Calculated properties

r²SCAN predicts that tungsten rhodium boride (W2RhB2) in P4/mbm, no. 127 has an electrons per atom (filled shells, W 5d) of 4.8, a band centre from the Fermi level (filled shells, W 5d) of -3.63 eV, an electrons per atom (filled shells, Rh 4d) of 8.0, a band centre from the Fermi level (filled shells, Rh 4d) of -4.13 eV, an electrons per atom (filled shells, B 2p) of 2.6 and a band centre from the Fermi level (filled shells, B 2p) of -5.12 eV.
r²SCAN gives intermetallic V2CrGa in Ama2, no. 40 an electrons per atom (filled shells, V 3d) of 3.9, a band centre from the Fermi level (filled shells, V 3d) of -1.65 eV, an electrons per atom (filled shells, Cr 3d) of 5.1, a band centre from the Fermi level (filled shells, Cr 3d) of -2.00 eV, an electrons per atom (filled shells, Ga 4s) of 1.2 and a band centre from the Fermi level (filled shells, Ga 4s) of -7.36 eV.
r²SCAN gives intermetallic HfZr2Pt9 in P4/mmm, no. 123 an electrons per atom (filled shells, Hf 5d) of 2.9, a band centre from the Fermi level (filled shells, Hf 5d) of -4.82 eV, an electrons per atom (filled shells, Zr 4d) of 2.9, a band centre from the Fermi level (filled shells, Zr 4d) of -4.69 eV, an electrons per atom (filled shells, Pt 5d) of 8.9 and a band centre from the Fermi level (filled shells, Pt 5d) of -4.50 eV.
r²SCAN gives intermetallic Nb2Pt9Ga in P4/mmm, no. 123 an electrons per atom (filled shells, Ga 4p) of 2.2 and a band centre from the Fermi level (filled shells, Ga 4p) of -5.22 eV.
r²SCAN predicts that Zr4GaGe in P4/mcc has an electrons per atom (filled shells, Ge 4s) of 1.3, a band centre from the Fermi level (filled shells, Ge 4s) of -8.81 eV, an electrons per atom (filled shells, Ge 4p) of 3.0 and a band centre from the Fermi level (filled shells, Ge 4p) of -2.80 eV.
r²SCAN+rVV10 predicts that rubidium cerium oxide (Rb5CeO4) in Cmmm, no. 65 has an electrons per atom (filled shells, O 2p) of 5.0 and a band centre from the Fermi level (filled shells, O 2p) of -2.71 eV.
r²SCAN predicts that strontium rhodium copper antimonide (SrRhCuSb2) in P4/nmm, no. 129 has an electrons per atom (filled shells, Rh 4d) of 8.6, a band centre from the Fermi level (filled shells, Rh 4d) of -2.47 eV, an electrons per atom (filled shells, Cu 3d) of 9.8, a band centre from the Fermi level (filled shells, Cu 3d) of -3.53 eV, an electrons per atom (filled shells, Sb 5s) of 1.7 and a band centre from the Fermi level (filled shells, Sb 5s) of -9.91 eV.
r²SCAN+U gives Ni2FeO2(BO3) in Pbam, no. 55 an electrons per atom (filled shells, O 2p) of 5.1 and a band centre from the valence band top (filled shells, O 2p) of -3.88 eV.